DFT results

Formula; Symmetry; Method; Remark; TO phonon frequency at Γ [cm-1]
perovskite potassium trifluorocuprate(II); I4/mcm; r²SCAN+D4; the highest polar mode's; 495